DFT results

Crystal	Theory	Remark	Result
monolayer SnS2 on IrO2(110)	r2SCAN+rVV10 with HSE06 band edges	this method failed a lab check: a barrier's change between two contacts, against spectra	n-type barrier height 0.927 eV; p-type barrier height 1.54 eV
monolayer GaTe on NbS2	r2SCAN+rVV10 with HSE06 band edges	this method failed a lab check: a barrier's change between two contacts, against spectra	n-type barrier height 1.76 eV; p-type barrier height 0.362 eV
R-3c LaCuO3(10-14) on F-43m AlP(110)	r2SCAN+rVV10 with HSE06 band edges	this method failed a lab check: a barrier's change between two metals on one substrate	n-type barrier height 0.960 eV; p-type barrier height 1.31 eV
Os(0001) deposited on Y2SiO5(−111) (X2 oxyorthosilicate structure)	r2SCAN+rVV10 with HSE06 band edges	-	n-type barrier height 3.38 eV
Si0.6Nd0.4O1.8 on top of 4H-SiC	r2SCAN with hybrid band edges	a learned potential made the glass; this method failed a lab check: barrier for electrons; 4f levels left out	electron barrier from 4H-SiC into Si0.6Nd0.4O1.8 1.98 eV
Zr3Te(100)/tetragonal PbTiO3(100)	r2SCAN+rVV10 with HSE06 band edges	this method failed a lab check: a barrier's change between two metals on one substrate	n-type barrier height 0.215 eV; p-type barrier height 2.64 eV
Fm-3m Ag(110) on Pm-3m CsBr(110), fit 2	r2SCAN+rVV10 with HSE06 band edges	this method failed a lab check: a barrier's change between two metals on one substrate	n-type barrier height 2.36 eV; p-type barrier height 3.20 eV
Ti8C5(0001)/B6P(0001)	r2SCAN+rVV10 with HSE06 band edges	this method failed a lab check: a barrier's change between two metals on one substrate	n-type barrier height 0.914 eV; p-type barrier height 2.29 eV
TiN(100)/GaP(110)	r2SCAN+rVV10 with HSE06 band edges	this method failed a lab check: a barrier's change between two metals on one substrate	n-type barrier height 1.04 eV; p-type barrier height 1.17 eV
BaAg5(10-10)/AlN(10-10), lattice match 2	r2SCAN+rVV10 with HSE06 band edges	this method failed a lab check: a barrier's change between two metals on one substrate	n-type barrier height 2.81 eV; p-type barrier height 2.83 eV
Pt(110)/AgSbF6(110)	r2SCAN+rVV10 with HSE06 band edges	this method failed a lab check: a barrier's change between two metals on one substrate	n-type barrier height 2.24 eV; p-type barrier height 1.10 eV
Pt2B(0001)/Bi4O7(110)	r2SCAN+rVV10 with HSE06 band edges	this method failed a lab check: a barrier's change between two metals on one substrate	n-type barrier height 0.864 eV; p-type barrier height 1.23 eV
Ti3AlC2(0001)/Li3Sb(111)	r2SCAN+rVV10 with HSE06 band edges	this method failed a lab check: a barrier's change between two metals on one substrate	n-type barrier height -0.0791 eV; p-type barrier height 1.11 eV
CoGe2(111)/Na2Se(111)	r2SCAN+rVV10 with HSE06 band edges	this method failed a lab check: a barrier's change between two metals on one substrate	n-type barrier height 1.18 eV; p-type barrier height 1.77 eV
Rh(001) deposited on LiF(110) (rock salt structure)	r2SCAN+rVV10 with HSE06 band edges	-	n-type barrier height 6.18 eV
Fddd TiGe2(111) on F-43m BN(110), fit 3	r2SCAN+rVV10 with HSE06 band edges	this method failed a lab check: a barrier's change between two metals on one substrate	n-type barrier height 2.29 eV; p-type barrier height 3.51 eV
Pt(100)/In2O3(100)	r2SCAN+rVV10 with HSE06 band edges	this method failed a lab check: a barrier's change between two metals on one substrate	n-type barrier height 0.103 eV; p-type barrier height 2.50 eV
PdAs2(110)/La2Hf2O7(110)	r2SCAN+rVV10 with HSE06 band edges	this method failed a lab check: a barrier's change between two metals on one substrate	n-type barrier height 2.81 eV; p-type barrier height 3.10 eV
hexagonal Co(0001)/MgCl2(0001)	r2SCAN+rVV10 with HSE06 band edges	this method failed a lab check: a barrier's change between two metals on one substrate	n-type barrier height 2.40 eV; p-type barrier height 4.60 eV
Tb/CdSe(0001) metal-semiconductor junction	r2SCAN with HSE06 band edges	this method failed a lab check: a barrier's change between two contacts on one III–V crystal; this method failed a lab check: a barrier's change between two nitrides or other such compounds on Si or Ge; 4f levels left out	n-type barrier height -0.548 eV; p-type barrier height 1.96 eV
monolayer MoSe2 on Re(10-10)	r2SCAN+rVV10 with HSE06 band edges	this method failed a lab check: a barrier's change between two contacts, against spectra	n-type barrier height 0.727 eV; p-type barrier height 1.08 eV
Ti2GaC(0001)/MoO3(100)	r2SCAN+rVV10 with HSE06 band edges	this method failed a lab check: a barrier's change between two metals on one substrate	n-type barrier height 0.181 eV; p-type barrier height 3.02 eV
FePt(001)/MgO(100)	r2SCAN+rVV10 with HSE06 band edges	this method failed a lab check: a barrier's change between two metals on one substrate	n-type barrier height 4.20 eV; p-type barrier height 2.49 eV
MoSi2(001)/hexagonal GaN(10-10)	r2SCAN+rVV10 with HSE06 band edges	this method failed a lab check: a barrier's change between two metals on one substrate	n-type barrier height 0.864 eV; p-type barrier height 2.34 eV